* amorphous Ga-Zn oxide (Ga:Zn = 5:1), Ga atom (bonded to 5 O at 1.90 to 1.93 Å), defect-free, quenched sample 5: r²SCAN with semicore states (remark: such values missed their lab check; a learned potential made the glass) quadrupole coupling C_Q of ⁷¹Ga -16.0 MHz
* amorphous Ga-Zn-O with Ga:Zn = 2:1, Ga atom (bonded to 4 O; 3.54 Å from the defect) at an O vacancy (charge 0; the missing O was bonded to 3 Ga; nearest metals Ga at 1.4 Å, Ga at 1.6 Å, Ga at 2.0 Å, Zn at 3.4 Å and Ga at 3.5 Å): HSE06 on r²SCAN geometries (remark: such values missed their lab check; a learned potential made the glass; the sign means little, as η is near 1) quadrupole coupling C_Q of ⁷¹Ga -8.2 MHz
* amorphous In-Ga-O with In:Ga = 1:2, Ga atom (bonded to 5 O; 2.70 Å from the defect) at interstitial H (charge -1; as a hydroxyl; nearest metals Ga at 2.4 Å, Ga at 2.4 Å, Ga at 2.5 Å, Ga at 2.7 Å and In at 2.9 Å): HSE06 on r²SCAN geometries (remark: such values missed their lab check; a learned potential made the glass; metals trap two of the electrons, and in HSE06 such forms are almost never as stable as charge +1; includes a lasting rearrangement of the glass) quadrupole coupling C_Q of ⁷¹Ga -13.6 MHz
* amorphous In-Ga-O with In:Ga = 1:5, Ga atom (bonded to 6 O; to 5 O without the defect; 3.88 Å from the defect) at interstitial H (charge -1; as H on metal; nearest metals Ga at 1.6 Å, In at 2.1 Å, Ga at 3.0 Å, Ga at 3.0 Å and Ga at 3.3 Å): r2SCAN (remark: such values missed their lab check; a learned potential made the glass; usually not the lowest form at this charge; the sign means little, as η is near 1) quadrupole coupling C_Q of ⁷¹Ga -4.3 MHz, field-gradient asymmetry η 0.93
* a-In–Ga–Zn–O with cation ratio In:Ga:Zn = 2:3:1, Ga atom (neighbours O at 1.88, 1.92 and 1.95 Å; H at 1.51 Å; nearest metal Ga at 3.05 Å; 1.51 Å from the defect) at an O vacancy holding one H (charge -1; as H on metal; the missing O was bonded to 2 In and 2 Ga; nearest metals In at 1.6 Å, In at 2.1 Å, Ga at 2.2 Å, Ga at 2.3 Å and Zn at 3.4 Å): r2SCAN (remark: such values missed their lab check; a learned potential made the glass; metals trap two of the electrons, and in HSE06 such forms are almost never as stable as charge +1; the sign means little, as η is near 1) quadrupole coupling C_Q of ⁷¹Ga -35.8 MHz, field-gradient asymmetry η 0.93
* a-In–Ga–Zn–O with cation ratio In:Ga:Zn = 1:4:1, Ga atom (bonded to 5 O at 1.85 to 2.11 Å), quenched structure 5, no defects: LAK on r²SCAN geometries (remark: such values missed their lab check; a learned potential made the glass) quadrupole coupling C_Q of ⁷¹Ga 13.9 MHz
* Ga2O3 with an amorphous structure, Ga atom (bonded to 4 O; to 5 O without the defect; 2.18 Å from the defect) at an O vacancy holding one H (charge +1; as H on metal; the missing O was bonded to 3 Ga; nearest metals Ga at 1.9 Å, Ga at 1.9 Å, Ga at 2.2 Å, Ga at 3.2 Å and Ga at 3.4 Å): r2SCAN (remark: such values missed their lab check; a learned potential made the glass) quadrupole coupling C_Q of ⁷¹Ga 28.3 MHz, field-gradient asymmetry η 0.45
* amorphous Ga-Zn oxide (Ga:Zn = 1:1), Ga atom (bonded to 5 O at 1.89 to 2.07 Å), defect-free, quenched sample 8: r²SCAN with semicore states (remark: such values missed their lab check; a learned potential made the glass) quadrupole coupling C_Q of ⁷¹Ga 8.0 MHz
* amorphous In-Ga-Zn oxide (In:Ga:Zn = 3:2:1), Ga atom (bonded to 4 O; 3.36 Å from the defect) at an O vacancy (charge +2; the missing O was bonded to 3 In; nearest metals In at 2.0 Å, In at 2.3 Å, In at 2.4 Å, Ga at 3.1 Å and Ga at 3.4 Å): HSE06 on r²SCAN geometries (remark: such values missed their lab check; a learned potential made the glass; the sign means little, as η is near 1) quadrupole coupling C_Q of ⁷¹Ga 9.8 MHz
* amorphous Ga-Zn-O with Ga:Zn = 1:2, Ga atom (bonded to 4 O; 3.70 Å from the defect) at an O vacancy (charge 0; the missing O was bonded to 1 Ga and 3 Zn; nearest metals Zn at 1.7 Å, Zn at 1.8 Å, Zn at 1.9 Å, Ga at 3.0 Å and Zn at 3.2 Å): LAK on r²SCAN geometries (remark: such values missed their lab check; a learned potential made the glass; includes a lasting rearrangement of the glass) quadrupole coupling C_Q of ⁷¹Ga 12.2 MHz